Calculated properties

According to optPBE-vdW, ZrMn₂P₂ (No. 139) has an average DOS within approximately ±0.2 eV of the Fermi level of 0.793 states/eV per atom.
According to GGA-PBEsol, MgSc₂Co (No. 123) has an average volume per atom of 19.0 A^3/atom.
According to r2SCAN+D3(BJ), AuGaSeTe (No. 187) has an average DOS within approximately ±0.2 eV of the Fermi level of 0.324 states/eV per atom.
According to PET-MAD-S 1.6 (machine-learned potential), Rh₃Pt₄ (No. 71) (-1.2% uniaxial strain along [001]) has an E(ε) − E(0) of 1.680 meV/atom and a uniaxial normal stress (compression negative) of -3.096 GPa.
At the HSE level, Li₆WO₆ (No. 148) shows a calculated minimum vertical band gap of 5.083 eV.
At the GGA-PBEsol level, vacancy-ordered double perovskite Rb₂PtCl₆ shows an electron band mass of 0.69 m_e.
According to M11-L, L12 Pt₃Ag has a mean Fermi speed of 4.313 10⁵ m/s.
According to r²SCAN, Ba₃SnTe₃S (No. 8) has an average volume per atom of 39.0 A^3/atom.
At the GGA-PBEsol level, InAl₅Sb₆ (No. 6) (+1% biaxial strain in the (001) plane) (remark: doubtful: the result may have an error that comes from the set-up or the analysis) shows an electron band mass of 0.15 m_e.
At the SevenNet-l3i5 (machine-learned potential) level, 4H-Ge (+1.5% shear strain between [11-20] and [1-100]) shows an E(ε) − E(0) of 0.443 meV/atom and a stress in shear of 0.398 GPa.
According to GGA-PBEsol, Na₂Nb₂Se₃S (No. 156) has an electron band mass of 0.52 m_e.
At the r²SCAN level, Y2InGaC2O2 (P3m1) shows a calculated bandgap energy of 1.69 eV.
At the r²SCAN level, Sr₃Mg₂Ag₂P₄ (No. 164) shows a hole eff. mass (directional harmonic avg.) of 0.168 m_e, a G_H of 42.15 GPa, a polycrystalline Young's modulus (Hill) of 102.8 GPa, a c11 of 132.6 GPa and a c12 of 41.85 GPa.
According to PET-MAD-S 1.6 (machine-learned potential), TlZnCdBO₃Cl₂ (No. 146) (at 0.5 GPa) has an average volume per atom of 22.3 A^3/atom.
According to GGA-PBEsol, In₆S₇ (No. 11) (+0.75% biaxial strain in the (001) plane) has an E(ε) − E(0) of 0.614 meV/atom and a mean in-plane stress (negative in compression) of 0.614 GPa.
At the r²SCAN level, PbBiAsSe₅ (No. 2) shows an average volume per atom of 29.5 A^3/atom.
According to MACE-MPA-0 (machine-learned potential), Y₂ScNi₉ (No. 166) has an average volume per atom of 14.2 A^3/atom.
At the rSCAN level, Hf₂Sn₃S₄Se₆ (No. 156) shows a calculated bandgap energy of 0.73 eV.
According to HSE, CaNiN (No. 123) has an average DOS within approximately ±0.2 eV of the Fermi level of 0.327 states/eV per atom and a mean Fermi speed of 7.272 10⁵ m/s.
According to GGA-PBEsol, Hf₆NO (No. 148) has an average volume per atom of 16.9 A^3/atom.
At the SevenNet-l3i5 (machine-learned potential) level, Ir3Ge (Pm-3m) (on the lattice of Ni3Ge) shows a G_H of 109.2 GPa, a polycrystalline Young's modulus (Hill) of 315.9 GPa, a c11 of 1019 GPa, a c12 of 978.2 GPa, a c44 of 274.8 GPa and a Poisson's ratio (Voigt–Reuss–Hill average) of 0.447.
According to MACE-MPA-0 (machine-learned potential), Ca₄MgSe₅ (No. 166) has a formation energy per atom of -1.87 eV per atom.
According to MACE-MPA-0 (machine-learned potential), CoNi₂Ga (No. 123) has a compression modulus of 168 GPa.
At the r²SCAN level, In5Ga3As8 (Pm) shows an average volume per atom of 26.3 A^3/atom.
According to mBJ, ZnCu₂SiTe₃S (No. 7) has a hole eff. mass (directional harmonic avg.) of 0.548 m_e and a median optical transition energy of 4.589 eV.
At the PET-OMAD-S (machine-learned potential) level, Rh3Ir5 (I-4m2) shows a c44 of 258.9 GPa, a Poisson's ratio (Voigt–Reuss–Hill average) of 0.233, an isotropic aggregate V_P of 5.864 km s⁻¹, a polycrystalline transverse sound velocity of 3.458 km s⁻¹ and a Debye characteristic temperature from elastic data of 475.2 K.
According to MN15-L, Ti2TaFe (I4/mmm) (remark: doubtful) has a calculated bandgap energy of 0.00 eV.
At the mBEEF level, TiP-type HfAs (P63/mmc) (+1% biaxial strain in the (0001) plane) shows a reflectance at 589 nm of 51.39 %, a refractive index n (λ = 589 nm) of 2.764, an extinction coefficient k at 589 nm of 2.929, a refractive index n (λ = 193 nm) of 1.832 and an extinction coefficient k at 193 nm of 2.412.
At the CAM-B3LYP level, MnRe₂O₈ (No. 164) (+1% biaxial strain in the (0001) plane) (remark: not the ground state) shows a maximum local spin moment of 4.555 μB.
At the r2SCAN+D3(BJ) level, VPtSe3Te (Pm) shows a unit cell dimension a of 5.994 Å, a lattice parameter b of 3.679 Å, a cell length c of 6.048 Å, a theoretical density of 7.610 g/cc, an average nearest-neighbor distance of 2.483 Å and a conventional-cell β of 92.47 °.
At the HSE level, Ag2Zn3Tl3 (R32) shows a calculated bandgap energy of 0.00 eV.
At the r²SCAN level, Hf₆ZrTiO₂ (No. 123) shows a formation energy per atom of -1.11 eV per atom.